Q: What does DFT (PBEsol) give for U₃ReO₁₂ (Im-3m) (remark: doubtful: the cell and its end members may not have kept one structure)?
A: The energy of mixing from UO3 and ReO3 in the Pm-3m structure is 77.08 meV/atom.

Q: What does DFT (PBEsol) give for URe₃O₁₂ (Im-3m) (remark: doubtful: the cell and its end members may not have kept one structure)?
A: The energy of mixing from UO3 and ReO3 in the Pm-3m structure is 129.7 meV/atom.